## ordered In₀.₅Al₀.₅P (space group #115), +0.5% strain applied along the [110] axis
HSE results
calculated E_g^dir: 2.324 eV
observed: In0.5Al0.5P (alloy, F-43m): smallest direct gap 2.61 eV (film, 6e+17 carriers per cm³, p-type cladding layer in laser structure, photoreflectance)

## gadolinium oxybromide (GdOBr) (space group #129), -2% equibiaxial strain in (001)
PBE+D3(BJ) results
lowest optical-branch frequency at the BZ center (negative for an imaginary mode): 83.47 cm⁻¹